First-principles data

| compound | system | method | remark | result |
|---|---|---|---|---|
| an O vacancy with added 2 H near the interface of orthorhombic Hf0.5Zr0.5O2(100) on amorphous SiO2 | 0.6 Å into the amorphous SiO2 from interface 1 | TASK | one site in one model; the same calculation in HSE06 missed its lab check | Et − EV (+2/0, o-Hf0.5Zr0.5O2) 3.28 eV |
| interstitial oxygen close to the interface of o-Hf0.5Zr0.5O2(100) with amorphous Al2O3 | within amorphous Al2O3, 4.1 Å off interface 1, attached to 3 Al in charge state q = 0, to 3 Al in charge state q = -2 | HSE06 | one site in one model; the defect moves or rebonds away from this site; this method missed its lab check | Et − EV (0/-2, o-Hf0.5Zr0.5O2) 2.25 eV; depth of the (0/-2) trap level below the conduction band edge of orthorhombic Hf0.5Zr0.5O2 3.31 eV; (0/-2) charge transition level above the a-Al2O3 VBM 1.77 eV; conduction band minimum of amorphous Al2O3 minus the (0/-2) charge transition level 3.66 eV |